Simulation summary

* tetragonal lead(II) titanate, Pᵢ center: HSE nearest-neighbour distance dNN of P (neighbour: O), charge +5 1.62 Å, nearest-neighbour distance dNN of P (neighbour: O), charge +3 1.68 Å, nearest-neighbour distance dNN of P (neighbour: O), charge -1 1.65 Å
* triclinic ordered Hf₀.₅Zr₀.₅O₂ in No. 2, P_{O} center, an ordered alloy, on the 2i site with 1 Hf + 2 Zr + 1 O neighbours at a mean 2.20 Å: DD-RSH-CAM nearest-neighbour distance dNN of P (neighbour: O), charge +5 1.56 Å, off-centre displacement of the P atom at charge +5 1.32 Å, nearest-neighbour distance dNN of P (neighbour: O), charge +3 1.62 Å, off-centre displacement of the P atom at charge +3 1.41 Å, nearest-neighbour distance dNN of P (neighbour: O), charge +1 1.73 Å, off-centre displacement of the P atom at charge +1 1.41 Å
* B-diniobium pentoxide, P_{Nb} center: HSE nearest-neighbour distance dNN of P (neighbour: O), charge -2 1.58 Å, off-centre displacement of the P atom at charge -2 0.48 Å
* rutile tin(IV) oxide, P_{Sn} center: DD-RSH-CAM nearest-neighbour distance dNN of P (neighbour: O), charge +1 1.76 Å, off-centre displacement of the P atom at charge +1 0.00 Å
* cubic magnesium monoxide in No. 225, P_{O} center: r²SCAN nearest-neighbour distance dNN of P (neighbour: O), charge +5 1.58 Å, off-centre displacement of the P atom at charge +5 1.63 Å, nearest-neighbour distance dNN of P (neighbour: O), charge +3 1.69 Å, off-centre displacement of the P atom at charge +3 1.53 Å
* low quartz (silicon(IV) oxide), P_{O} center: r²SCAN (remark: this charge state isn't settled) nearest-neighbour distance dNN of P (neighbour: O), charge +5 1.70 Å, off-centre displacement of the P atom at charge +5 1.66 Å, nearest-neighbour distance dNN of P (neighbour: O), charge +3 1.81 Å, off-centre displacement of the P atom at charge +3 1.46 Å, nearest-neighbour distance dNN of P (neighbour: O), charge +2 1.85 Å, off-centre displacement of the P atom at charge +2 1.07 Å
* B4 zinc monoxide, Pᵢ center: DD-RSH-CAM (remark: this charge state isn't settled) nearest-neighbour distance dNN of P (neighbour: O), charge +5 1.53 Å, nearest-neighbour distance dNN of P (neighbour: O), charge +4 1.53 Å, nearest-neighbour distance dNN of P (neighbour: O), charge +1 1.58 Å, nearest-neighbour distance dNN of P (neighbour: O), charge 0 1.59 Å
* t-zirconium(IV) oxide, P_{O} center: DD-RSH-CAM nearest-neighbour distance dNN of P (neighbour: O), charge +7 1.65 Å, off-centre displacement of the P atom at charge +7 1.65 Å, nearest-neighbour distance dNN of P (neighbour: Zr), charge -1 2.41 Å, off-centre displacement of the P atom at charge -1 0.29 Å